DFT results

When F migration by the interstitial mechanism in Mo3Si in Pm-3n is calculated with PBEsol + harmonic transition-state theory on rescaled r²SCAN geometries and vibrations (remark: not checked against measurements; most of the impurity would be trapped at vacancies, so a measured diffusivity would be lower), the log10 diffusivity (m²/s, T = 100 °C) is -10.2, the log10 diffusivity (m²/s, T = 400 °C) is -8.8, the log10 diffusivity (m²/s, T = 800 °C) is -8.2, the activation energy for diffusion from the Arrhenius slope at 400 °C is 0.23 eV and the log₁₀ of the diffusivity prefactor in m²/s at 400 °C is -7.1.
We ran r²SCAN+rVV10 on polar orthorhombic (Pca21) HfO<sub>2</sub> with Mg on 6.25% of the cation sites and compensating vacancies on 3.12% of the O sites ((111)-oriented film, ε = 0% (biaxial), one Hf<sub>30</sub>Mg<sub>2</sub>O<sub>62</sub> special quasirandom structure, monodomain, x1 along the long cell axis, x3 along P referenced to fluorite) (remark: not checked against measurements) and found that its stiffness matrix element C11 is 373 GPa, its stiffness matrix element C22 is 393 GPa, its stiffness matrix element C33 is 402 GPa, its stiffness matrix element C23 is 132 GPa, its stiffness matrix element C13 is 114 GPa and its stiffness matrix element C12 is 145 GPa.